Simulation summary

a free-standing (112) film of 4 cation layers cut from tetragonal (P42/nmc) Hf0.5Zr0.5O2 (indexed on a 3.6 × 3.6 × 5.2 Å cell, Hf and Zr in alternate planes, bare) was studied in r2SCAN+rVV10 (remark: not checked against measurements; the film left that phase as it relaxed, and what it became depends on the search), where its excess normal force per unit width per face along the 5.06 Å cell edge (positive in tension) equals -6.64 N/m, its surface excess stress per side of the slab, at right angles to the 5.06 Å cell axis (negative if compressive) equals 8.09 N/m and its excess shear stress per face along the 5.06 Å cell edge (absolute value) equals 0.04 N/m.
The reaction GeH3* → GeH* + H2(g) (elimination from an adsorbed fragment; the group's H leaves with one of its own H atoms) at two bonded surface atoms (Ge-GeH3 and Ge-H) on otherwise hydrogen-terminated Ge(110) surface (1.36 nm² simulation cell) was studied in RPBE//r2SCAN+rVV10 (remark: not checked against measurements; a higher saddle may lie on the way; a lower path may exist; the saddle covers only part of the step; the surface rearranged as it relaxed), where its activation energy E_a equals 1.60 eV and its E_b,rev referenced to the adsorbed products equals 0.41 eV.
the CH3CCH adsorbate on (021)-oriented C49 TiSi2 terminated by its Si plane (lattice constants a < c < b) was studied in r2SCAN+rVV10//rev-vdW-DF2 (remark: the same calculation in rev-vdW-DF2 missed its lab check on binding energies), where its free energy of adsorption with harmonic vibrational contributions at 200 °C and 10 Pa equals -1.06 eV, its free energy of adsorption with harmonic vibrational contributions at 300 °C and 10 Pa equals -0.79 eV and its free energy of adsorption with harmonic vibrational contributions at 400 °C and 10 Pa equals -0.52 eV.
Li migration by the vacancy mechanism in TaSi2 in P6222 (on Si's site, paired with a vacancy of Si) was studied in RPBE on r2SCAN geometries (remark: not checked against measurements; a lower, disordered structure isn't counted), where its impurity–vacancy binding energy (positive if attractive) equals -0.13 eV.
the aqueous cleavage of the Si-N bond of Si(NH2)3-N(SiH3)2 (a cluster model of silicon nitride) by NH2OH (by its O) (plus 3 explicit H2O, etchant conc. 1 M, proceeding associatively) was studied in ωB97M-V/C-PCM//B3LYP-D4 (remark: this method missed its lab check), where its ΔG_RC relative to isolated reactants (T = 25 °C) equals 31.5 kJ mol⁻¹, its relative Gibbs energy of TS1 (Si-O formation, 25 °C, separated reactants taken as zero) equals 85.5 kJ mol⁻¹, its Gibbs free energy of the first intermediate (adduct) relative to the separated reactants at 25 °C equals 19.0 kJ mol⁻¹, its ΔG‡(TS2, H transfer) measured from the separated reactants at 25 °C equals 45.1 kJ mol⁻¹, its ΔG(IM2) relative to isolated reactants (adduct, T = 25 °C) equals 44.7 kJ mol⁻¹ and its Gibbs free energy of TS3 (Si-O bond formation) relative to the separated reactants at 25 °C equals 77.9 kJ mol⁻¹.
Within HSE, V_O with added H near the a-Al2O3/a-InGaZnO4 interface (at a depth of 0.6 Å in amorphous Al2O3 from interface 1) (remark: one site in one model; one charge is only metastable; the passivant doesn't stay bonded at the defect; its depth differs with its charge; this method missed its lab check) is found to have a thermodynamic transition level ε(+3/+1) relative to the valence band maximum of amorphous InGaZnO4 of 3.40 eV.
Within HSE, the (V_{Ge} + F_{i}) complex in zinc blende Si0.5Ge0.5 (an ordered alloy, charge -1, spin 1, about Cs symmetry, nucleus: Ge with 3 Si at 2.39 to 2.42 Å, with the most spin, mean of 3 alike) is found to have an integrated spin magnetization in the atom's Voronoi volume of 0.323 electrons, a net s-electron spin within the atom's projector augmented-wave sphere of 0.065 electrons and a p-orbital spin population in the atom's PAW sphere of 0.140 electrons.
Ir_{Hf} in monoclinic HfO2 in P21/c was studied in DD-RSH-CAM, where its r_min(Ir–O), charge state q = 0 equals 1.93 angstrom, its Ir off-site displacement, q = 0 equals 0.22 angstrom, its r_min(Ir–O), charge state q = -1 equals 1.99 angstrom, its Ir off-site displacement, q = -1 equals 0.29 angstrom, its r_min(Ir–O), charge state q = -3 equals 1.99 angstrom and its Ir off-site displacement, q = -3 equals 0.94 angstrom.